Simulation summary

Formula & Symmetry & System & Theory & Remark & Result \\
\hline
SnGeSi14 & P-42m & Ga substituting for Si (site 1 of 5), 1 in 28 & PBEsol & doubtful: it includes the strain energy of another functional's geometry & energy of substitution 0.48 eV \\
thortveitite-type Mg2As2O7 & C2/m & (110) surface, 10.3 Å film & HSE06 & doubtful: the cells may differ in a second way, such as a distortion that only some of them made, so their differences needn't come from the stated change & computed minimum direct band gap 5.008 eV \\
HfTe2 & P-3m1, #164 & - & LDA & - & electronic density of states near the Fermi level (within about 0.2 eV) 0.308 states/eV per atom; average v_F 5.194 10⁵ m/s \\
MoSTe & P-3m1 & sheet, 2 layers & HSE06 & - & E_vac − E_CBM 4.93 eV \\
2H-GaSb & - & - & PET-MAD-S 1.6 (machine-learned potential) & - & V/N 28.9 Å3/atom \\
AlInCdO4 & R3m, #160 & germanium-for-aluminum substitution (GeAl), 1 out of 4 & PBEsol & - & energy of substitution 3.71 eV \\
SnSiGe2O8 & P-1, #2 & - & PBE & - & K_0 209 GPa \\
Ni3Y2LuSb3 & P3m1, #156 & - & PET-OMat-S+D3(BJ) (machine-learned potential) & without LO-TO splitting & highest phonon wavenumber at q = 0 (without LO–TO splitting) 223 cm-1 \\
BiSnSbTe4 & P21/m, #11 & - & LDA & doubtful: the gap is so narrow that the bands may be crossed or inverted & computed bandgap 0.11 eV \\
CsCl-type RhY (110) & - & film thickness 12.0 Å & PBE & - & E_vac − E_F 3.56 eV \\
Bi4S4Br3Cl & Pm, #6 & - & LAK & - & hole conductivity effective mass (directional harmonic mean) 0.856 m_e \\
NiCoSi4 (101) & P4/mmm, #123 & film thickness 12.3 Å & LDA & - & E_vac − E_F 5.03 eV \\
PbBi2Te4 & R3m & sheet, 1 layer & r2SCAN & doubtful & valence band maximum below the vacuum level 5.68 eV \\
BiInSe3 & C2/m & - & PBE+D3(BJ) & - & heat of formation -0.44 eV atom⁻¹ \\
AuCu3-type Sn3La & - & neutral tin vacancy defect (VSn), supercell size: 32 atoms & PBE & - & electronic density of states near the Fermi level (within about 0.4 eV) 0.492 states/eV per atom \\
Nb2CN (010) & Pmmn, #59 & film thickness 6.6 Å & PBEsol & doubtful & electronic density of states near the Fermi level (within about 0.2 eV) 0.480 states/eV per atom \\